Simulation summary

At the rev-vdW-DF2 level, the band of the Si-O stretch of OH bonded to Si (mixed with the motion of the slab's own bonds; one mode per cell) at the reacting site before the step O-HfCl3* + H2Se → O-HfCl2(SeH)* + HCl (earlier: HfCl4 binds at O-H and loses Cl as HCl) on α-cristobalite SiO2(101) with 4.9 single silanols per nm² (1.6 nm² cell) shows a mean length of the stretching bonds of 1.633 Å.
According to r²SCAN+rVV10, the band of the Hf-O stretch of OH bonded to three Hf (mixed with the symmetric Hf-O stretch of OH bonded to two Hf; the higher in wavenumber of 2 such; one mode per cell) at the reacting site before the step O-H* + O-HfCl3* → (O)2HfCl2* + HCl (earlier: HfCl4 binds at O-H and loses Cl as HCl; one surface proton had also moved) on hydroxyl-covered monoclinic HfO2(001) with 7.6 bridged OH groups per nm² (1.1 nm² cell) has a mean length of the stretching bonds of 2.122 Å and a Cartesian force constant between the bond's two atoms (along the bond) of 7.4 eV/Å².
At the rev-vdW-DF2 level, the band of the symmetric Ru-O stretch of O bonded to C and three Ru (mixed with the motion of the slab's own bonds; skeletal bend at Ru bonded to O and 9 Ru; one mode per cell) at the reacting site before the step OMe* → H2C=O* + H* (earlier: OMe is adsorbed alone) on Ru(0001) with no preadsorbed species (1.0 nm² cell) shows a mean length of the stretching bonds of 2.153 Å.
According to r²SCAN+rVV10, the band of the antisymmetric B-H stretch of BH2 bonded to Si and Sn (one mode per cell) at the reacting site after the step BH3(g) → BH2* + H* (at the two atoms of one dimer (bare Si and bare Sn)) on Si(001)-2×1 surface without adsorbates (2.4 nm² cell) (remark: the product may have lower forms) has a mean length of the stretching bonds of 1.200 Å and a Cartesian force constant between the bond's two atoms (along the bond) of 20.8 eV/Å².
At the r²SCAN+rVV10 level, the band of the O-H stretch of hydrogen-bonded OH bonded to two Zn (mixed with the O-H stretch of hydrogen-bonded OH bonded to In and Zn; one mode per cell) at the reacting site before the step O-H* + O-SiH2(NEt2)* → (O)2SiH2* + HNEt2 (earlier: SiH2(NEt2)2 binds at O-H and loses NEt2 as HNEt2) on amorphous InGaZnO4 with 6.9 OH per nm² (1.2 nm² cell) (remark: one small patch, and a learned potential made the glass) shows a mean length of the stretching bonds of 0.971 Å, a Cartesian force constant between the bond's two atoms (along the bond) of 45.8 eV/Å², a share of the named motion in the band of 55 % and a hydrogen-bond length from H to O of 2.19 Å.
According to r²SCAN+rVV10, the band of the Si-O stretch of OH bonded to Si (3 modes per cell) at the reacting site after the step O-H* + Hf(NMe2)4 → O-Hf(NMe2)3* + HNMe2 on β-Si3N4(0001) with surface densities of 6.0 nm⁻² for OH and 6.0 nm⁻² for NH (1.5 nm² cell) (remark: the product may have lower forms) has a mean length of the stretching bonds of 1.636 Å and a Cartesian force constant between the bond's two atoms (along the bond) of 25.3 eV/Å².
At the rev-vdW-DF2 level, the band of the Mo-O stretch of O bonded to Ir and Mo (one mode per cell) at the reacting site after the step MoOCl4 → MoOCl3* + Cl* on Ir(111) with no preadsorbed species (1.0 nm² cell) (remark: the product may have lower forms) shows a mean length of the stretching bonds of 1.781 Å.
At the GGA-PBEsol level, the band of the Si-O stretch of O bonded to two Al and Si (mixed with the bend of OH bonded to two Al; skeletal bend at Si bonded to three C and O; one mode per cell) at the reacting site before the step O-SiMe3* + Al2Me6 → O-Al2Me5* + SiMe4 (earlier: SiMe3(NMe2) binds at O-H and loses NMe2 as HNMe2) on hydroxylated (0001) surface of α-Al2O3 at a bridging OH coverage of 15.3 nm⁻² (1.4 nm² cell) shows a mean length of the stretching bonds of 1.662 Å.
At the GGA-PBEsol level, the band of the Hf-O stretch of O bonded to Hf and three La (mixed with the La-O stretch of O bonded to Hf and three La; one mode per cell) at the reacting site before the step O-H* + O-HfCl3* → (O)2HfCl2* + HCl (earlier: HfCl4 binds at O-H and loses Cl as HCl) on hydroxylated hexagonal La2O3(0001), with 10.0 OH per nm² (1.2 nm² cell) (remark: one of several forms of this termination) shows a mean length of the stretching bonds of 1.958 Å.
At the r²SCAN+rVV10 level, the band of the antisymmetric Mo-C stretch of C bonded to three Mo, O and W (the 2nd highest in wavenumber of 3 such; one mode per cell) at the reacting site after the step W(CO)6 → W(CO)5* + CO* on bare Mo(110) (1.1 nm² cell) (remark: the product may have lower forms) shows a mean length of the stretching bonds of 2.234 Å, a Cartesian force constant between the bond's two atoms (along the bond) of 4.5 eV/Å² and a share of the named motion in the band of 40 %.
According to rev-vdW-DF2, the band of the N-H stretch of weakly hydrogen-bonded NH bonded to three Al (the higher in wavenumber of 2 such; one mode per cell) at the reacting site after the step O-H* + MoO2Cl2 → O-MoO2Cl* + HCl on AlN(10-10) passivated with one OH group on every outermost Al and one H atom on every outermost N (0.9 nm² cell) (remark: the product may have lower forms) has a mean length of the stretching bonds of 1.034 Å.
According to r²SCAN+rVV10, the band of the C-C stretch of CH3 bonded to C (mixed with the C-C stretch of C bonded to three C and Ru; the lower in wavenumber of 2 such; one mode per cell) at the reacting site after the step Ru(dmbd)(CO)3 → Ru(dmbd)(CO)2* + CO* (dmbd = 2,3-dimethylbutadiene) on bare Al(111) (1.1 nm² cell) (remark: the product may have lower forms) has a mean length of the stretching bonds of 1.497 Å, a Cartesian force constant between the bond's two atoms (along the bond) of 20.5 eV/Å² and a share of the named motion in the band of 46 %.